Computed values

* shorted metal-ferroelectric-metal structure of Pca2_1 Hf0.5Zr0.5O2(001) with Ti-terminated TiN(111) as top and bottom electrodes, 8 cation planes thick, ordered alloy, rock-salt TiN strained to fit the film, single domain, polarization counted from cubic fluorite, with Al in place of all the outermost cations and 1/2 O removed for each outermost cation at its top interface, polarized toward the top interface: LDA on r2SCAN+rVV10 geometries (remark: not checked against measurements; an interface reacted) through-thickness electric field in the film (positive along P, negative against it) -1.6 MV/cm
* a shorted capacitor of tetragonal (P42/nmc) HfO2 (100) between O-ended RuO2(100) electrodes, 8 cation planes thick, clamped to the polar phase's lattice, pseudocubic indices, fourfold axis in the plane along the polar phase's long axis, rutile RuO2 strained to fit the film, abrupt single-domain model: RPBE on r2SCAN+rVV10 geometries (remark: not checked against measurements; the film's middle turned polar; an electrode reconstructed) out-of-plane E-field magnitude inside the film 0.4 MV/cm